r2SCAN + T-matrix and Boltzmann transport gives Nb at the Ga position (Nb_Ga) in beta-Ga2O3 (octahedral Ga site, charge state +1, 1 unpaired electron, no phonon–free-carrier scattering, 1×10²⁰ cm⁻³, 300 K, RTA) (remark: this method missed its lab check on dopants that give free carriers; the defect's scattering is probably a little low; leaves out scattering by the defect's spin or reorientation) a phonon frequency (below which 50% of the heat is carried) of 2.2 THz and a phonon mean free path (below which 50% of the heat is carried) of 83 nm.